Computed values

crystal	functional	remark	result
tetragonal MgF<sub>2</sub>(110)/trigonal GeO<sub>2</sub>(10-10) interface, lattice match 3	r²SCAN+rVV10	-	work of interfacial separation 0.734 J/m²; d<sub>min</sub> (film–substrate) 1.77 Å; dipole potential step across the interface 0.179 eV
tetragonal BiOCl(001)/tetragonal BiOI(001) interface	r²SCAN+rVV10	-	work of interfacial separation 0.335 J/m²; d<sub>min</sub> (film–substrate) 3.84 Å; dipole potential step across the interface 0.335 eV
cubic LiCl(100)/tetragonal PtS(101) interface	r²SCAN+rVV10	-	work of interfacial separation 0.555 J/m²; d<sub>min</sub> (film–substrate) 2.43 Å; dipole potential step across the interface -0.974 eV
cubic PbF<sub>2</sub>(111)/rhombohedral Ga<sub>2</sub>O<sub>3</sub>(0001) interface	r²SCAN+rVV10	-	work of interfacial separation 1.17 J/m²; d<sub>min</sub> (film–substrate) 1.91 Å; dipole potential step across the interface -0.731 eV
P3121 BeF2(10-10) on R3m InGaZnO4(11-20)	r²SCAN+rVV10	-	work of interfacial separation 1.17 J/m²; d<sub>min</sub> (film–substrate) 1.58 Å; dipole potential step across the interface 1.55 eV
trigonal MgO<sub>2</sub>H<sub>2</sub>(0001)/cubic GaN(111)A interface	r²SCAN+rVV10	-	work of interfacial separation 0.778 J/m²; d<sub>min</sub> (film–substrate) 1.89 Å; dipole potential step across the interface -2.65 eV
F-43m CdSe(110) on Cmcm BaPdS2(110)	r²SCAN+rVV10	-	work of interfacial separation 0.566 J/m²; d<sub>min</sub> (film–substrate) 2.60 Å; dipole potential step across the interface 1.87 eV
CsCl-type TbMg(110)/cubic CdF<sub>2</sub>(110) interface	r²SCAN+rVV10	this method failed a lab check: work of separation	work of interfacial separation 3.48 J/m²
trigonal AlPO<sub>4</sub>(0001)/hexagonal MoSe<sub>2</sub>(0001) interface	r²SCAN+rVV10	-	work of interfacial separation 0.302 J/m²; d<sub>min</sub> (film–substrate) 2.83 Å; dipole potential step across the interface 0.687 eV
tetragonal PdHg(101)/rhombohedral CaSnF<sub>6</sub>(11-20) interface	r²SCAN+rVV10	this method failed a lab check: work of separation	work of interfacial separation 0.388 J/m²
rhombohedral Ni<sub>3</sub>C(01-12)/TiO<sub>2</sub>(100) [P4<sub>2</sub>/mnm] interface	r²SCAN+rVV10	this method failed a lab check: work of separation	work of interfacial separation 1.58 J/m²
3C-Ag(100)/trirutile ZnSb<sub>2</sub>O<sub>6</sub>(100) interface	r²SCAN+rVV10	this method failed a lab check: work of separation	work of interfacial separation 1.19 J/m²
R-3c InF3(01-12) on Fd-3m ZnGa2O4(111)	r²SCAN+rVV10	-	work of interfacial separation 0.699 J/m²; d<sub>min</sub> (film–substrate) 1.89 Å; dipole potential step across the interface -0.479 eV
cubic NaF(100)/cubic BP(110) interface, lattice match 2	r²SCAN+rVV10	-	work of interfacial separation 0.258 J/m²; d<sub>min</sub> (film–substrate) 2.98 Å; dipole potential step across the interface -0.228 eV
tetragonal MoO<sub>2</sub>(101)/hexagonal MoN(11-20) interface	r²SCAN+rVV10	-	work of interfacial separation 3.70 J/m²; d<sub>min</sub> (film–substrate) 2.04 Å
cubic LaPb<sub>3</sub>(110)/hexagonal AlN(11-20) interface	r²SCAN+rVV10	this method failed a lab check: work of separation	work of interfacial separation 0.952 J/m²
Fm-3m Na2O(110) on P-3m1 Cs2PtC2(10-10), fit 2	r²SCAN+rVV10	-	work of interfacial separation 0.321 J/m²; d<sub>min</sub> (film–substrate) 2.86 Å; dipole potential step across the interface 0.836 eV
P63/mmc BN(0001) on C2/c Ta2O5(110)	r²SCAN+rVV10	-	work of interfacial separation 0.392 J/m²; d<sub>min</sub> (film–substrate) 2.44 Å; dipole potential step across the interface -1.02 eV
trigonal TiSe<sub>2</sub>(0001)/cubic CaTe(100) interface	r²SCAN+rVV10	this method failed a lab check: work of separation	work of interfacial separation 0.344 J/m²
cubic BaSnO<sub>3</sub>(100)/cubic KZnF<sub>3</sub>(100) interface	r²SCAN+rVV10	-	work of interfacial separation 2.08 J/m²; d<sub>min</sub> (film–substrate) 1.97 Å; dipole potential step across the interface -1.95 eV
tetragonal SrWO<sub>4</sub>(101)/trigonal SrZn<sub>2</sub>P<sub>2</sub>(0001) interface	r²SCAN+rVV10	-	work of interfacial separation 0.612 J/m²; d<sub>min</sub> (film–substrate) 2.08 Å; dipole potential step across the interface -1.58 eV
body-centered cubic Ta(110)/cubic FeCo(110) interface	r²SCAN+rVV10	-	work of interfacial separation 5.24 J/m²; d<sub>min</sub> (film–substrate) 2.60 Å; contact potential difference -0.0117 eV
film of Ni(001) on rock salt-type TiN(110)	r²SCAN+rVV10	-	work of separation (WoS) 3.91 J/m²; min(W<sub>sep</sub>, 2γ_metal) 3.91 J/m²; wetting angle θ 70.1 °; interlayer distance at the interface 1.95 Å
cubic Ir(111)/hexagonal Ta<sub>2</sub>GaC(0001) interface	r²SCAN+rVV10	-	work of interfacial separation 6.62 J/m²; d<sub>min</sub> (film–substrate) 2.51 Å; contact potential difference 0.563 eV
cubic CaO(100)/orthorhombic Bi<sub>2</sub>TeO<sub>6</sub>(010) interface	r²SCAN+rVV10	-	work of interfacial separation 1.23 J/m²; d<sub>min</sub> (film–substrate) 2.24 Å; dipole potential step across the interface -3.01 eV
tetragonal TaO<sub>2</sub>(110)/cubic SrTiO<sub>3</sub>(100) interface	r²SCAN+rVV10	this method failed a lab check: work of separation	work of interfacial separation 1.88 J/m²
Fm-3m Cu(111) on Pm-3m TbHg(111)	r²SCAN+rVV10	-	work of interfacial separation 2.42 J/m²; d<sub>min</sub> (film–substrate) 2.57 Å; contact potential difference 1.08 eV
hexagonal Mg(10-10)/orthorhombic FeB(001) interface	r²SCAN+rVV10	-	work of interfacial separation 2.64 J/m²; d<sub>min</sub> (film–substrate) 2.51 Å; contact potential difference -0.995 eV
film of Ir(001) on ZrO<sub>2</sub>(001) (baddeleyite type)	r²SCAN+rVV10	this method failed a lab check: a work of adhesion's change between two substrates	work of separation (WoS) 1.87 J/m²; min(W<sub>sep</sub>, 2γ_metal) 1.87 J/m²; wetting angle θ 118 °
body-centered cubic K(111)/hexagonal V<sub>2</sub>AlC(0001) interface	r²SCAN+rVV10	-	work of interfacial separation 1.10 J/m²; d<sub>min</sub> (film–substrate) 3.01 Å; contact potential difference -2.62 eV
4H-CdBr<sub>2</sub>(0001)/cubic BaSe(100) interface	r²SCAN+rVV10	-	work of interfacial separation 0.253 J/m²; d<sub>min</sub> (film–substrate) 3.70 Å; dipole potential step across the interface -0.0340 eV
P63mc ZnO(10-10) on P43212 ZnP2(001)	r²SCAN+rVV10	-	work of interfacial separation 1.32 J/m²; d<sub>min</sub> (film–substrate) 1.99 Å; dipole potential step across the interface -0.162 eV